Crystal, Space group, Method, Mean atomic volume [Å³ per atom]
Ni2GeSi, P21/m, GGA-PBE, 13.0